Calculated properties

- bare TiN(100) surface, reaction WCl5 → WCl4* + Cl* at a full inhibitor layer of aniline (bound by aniline → C6H6N* + ½ H2; 4.5 per nm²), at a gas pressure of 10 Pa, in a 1.78 nm² simulation cell: transition-state theory on r2SCAN+rVV10 (remark: not checked against measurements; from a constrained structure, not a true saddle; the top may be a constrained point on the way into the layer; with estimated vibrations) lg(k_rev/s⁻¹), T = 400 °C 4.2